{"compound": "Al3Ta2Hf2", "space_group": "P6/mmm", "method": "HISS", "remark": "without LO-TO splitting", "highest zone-center phonon frequency [cm⁻¹]": 496}
{"compound": "PtFeCaSi2", "space_group": "I-4m2", "method": "r²SCAN", "lowest optical phonon at the zone centre (negative if imaginary) [cm⁻¹]": 167.8}
{"compound": "BiNb2Ta3", "space_group": "Cmmm", "method": "r²SCAN", "mean distance from Ta to its 8 nearest neighbours [Å]": 2.917}
{"compound": "Ti4N3", "space_group": "Cmmm", "method": "GGA-PBEsol", "lowest optical phonon at the zone centre (negative if imaginary) [cm⁻¹]": 231.2}
{"compound": "La7In", "space_group": "Fm-3m", "system": "+4.5% uniaxial strain along [110]", "method": "r²SCAN", "volume [Å³ per atom]": 34.8}
{"compound": "YAl2", "space_group": "P6/mmm", "method": "GGA-PBEsol", "remark": "doubtful", "density of states within about 0.2 eV of the Fermi level [states/eV per atom]": 0.374}
{"compound": "TiZrB4", "space_group": "Immm", "method": "GGA-PBEsol", "density of states within about 0.2 eV of the Fermi level [states/eV per atom]": 0.117, "Drude plasma energy (mean over directions) [eV]": 4.008, "resistivity times mean free path, ρλ (mean over directions) [10⁻¹⁶ Ω m²]": 22.62}
{"compound": "HgZn3S4", "space_group": "P-43m", "method": "PET-OMat-S (machine-learned potential)", "volume [Å³ per atom]": 21.7}
{"compound": "HfTi3CN3", "space_group": "Pm-3m", "method": "r²SCAN", "remark": "without LO-TO splitting", "highest zone-center phonon frequency [cm⁻¹]": 601}
{"compound": "Al2Au2SeS3", "space_group": "P1", "method": "rMS-RPBEl", "formation energy [eV per atom]": -0.58}
{"compound": "NaZnAsO4 (sodium zinc arsenate)", "space_group": "I-4", "system": "+2% uniaxial strain along [100]", "method": "mBJ", "calculated band gap [eV]": 5.63}
{"compound": "In3PtPd2", "space_group": "P-3m1", "method": "GGA-PBEsol", "bulk modulus [GPa]": 141}
{"compound": "PdNi2S4", "space_group": "Cmmm", "method": "HSE", "density of states within about 0.2 eV of the Fermi level [states/eV per atom]": 0.368}
{"compound": "Ti2RuMoC4", "space_group": "P2/m", "method": "GGA-PBEsol", "elastic Debye temperature [K]": 789.2}
{"compound": "Ni2Sc3Hf", "space_group": "Fmm2", "method": "GGA-PBEsol", "density of states within about 0.2 eV of the Fermi level [states/eV per atom]": 1.630}
{"compound": "Ca2LaTaO6", "space_group": "C2/m", "method": "GGA-PBEsol", "transverse speed of sound in a polycrystal [km/s]": 2.992, "elastic Debye temperature [K]": 413.6}
{"compound": "Ni3Cd2Si", "space_group": "R-3m", "method": "SevenNet-0 (machine-learned potential)", "volume [Å³ per atom]": 14.1}
{"compound": "Ag4Pd2GaAl", "space_group": "P-6m2", "method": "GGA-PBEsol", "elastic constant C33 [GPa]": 171.5, "elastic constant C44 [GPa]": 25.79, "Poisson's ratio (Hill average)": 0.388, "longitudinal speed of sound in a polycrystal [km/s]": 4.176, "transverse speed of sound in a polycrystal [km/s]": 1.787, "elastic Debye temperature [K]": 235.1}
{"compound": "InV2", "space_group": "I4/mmm", "system": "+3% uniaxial strain along [001]", "method": "GGA-PBEsol", "resistivity at 300 K [μΩ cm]": 17.1}
{"compound": "Ga2Al2P3As", "space_group": "P3m1", "method": "MN15-L", "calculated smallest direct gap [eV]": 2.109}
{"compound": "SnHfGe2O8", "space_group": "P2/m", "method": "HLE16", "hole mass (harmonic mean over directions) [m_e]": 1.976}
{"compound": "Sc2InAl2N5", "space_group": "R3m", "method": "HISS", "calculated band gap [eV]": 2.53}
{"compound": "CdZn2SeTe2", "space_group": "P2", "system": "+2.4% uniaxial strain along [010], other dimensions held", "method": "HSE", "calculated band gap [eV]": 0.88}
{"compound": "Zr4TeSe3", "space_group": "I4mm", "method": "PET-OMat-S (machine-learned potential)", "remark": "doubtful: it includes the strain energy of another functional's geometry", "energy of mixing from ZrTe and ZrSe in the P4/nmm structure [meV/atom]": 8.139}
{"compound": "Ga2Sb", "space_group": "P63/mmc", "system": "-1.2% uniaxial strain along [0001]", "method": "r²SCAN", "remark": "doubtful", "density of states within about 0.2 eV of the Fermi level [states/eV per atom]": 0.383, "energy relative to the unstrained cell [meV/atom]": 0.626}
{"compound": "HgO (mercuric oxide)", "space_group": "P63mc", "method": "GGA-PBEsol", "lowest optical phonon at the zone centre (negative if imaginary) [cm⁻¹]": 33.77}
{"compound": "AlFeMnMo", "space_group": "P4mm", "system": "+1.2% biaxial strain in the (100) plane", "method": "r²SCAN", "remark": "without LO-TO splitting", "highest zone-center phonon frequency [cm⁻¹]": 374}
{"compound": "Be2Si2P3Sb", "space_group": "C2", "system": "on the lattice of Be2Si2P3As", "method": "HSEsol", "calculated smallest direct gap [eV]": 1.228}
{"compound": "WC-type ZrSe", "method": "GGA-PBEsol", "volume [Å³ per atom]": 19.4}
{"compound": "Ir2Si3Ge", "space_group": "Pm", "method": "r²SCAN", "calculated band gap [eV]": 0.00}
{"compound": "GaRu2Ti3", "space_group": "P4/mmm", "system": "on the lattice of Ti3Fe2Ga", "method": "AM05", "density of states within about 0.2 eV of the Fermi level [states/eV per atom]": 0.436}
{"compound": "CaBaS2", "space_group": "P63/mmc", "method": "PBEsol+D3(BJ)", "volume [Å³ per atom]": 25.7}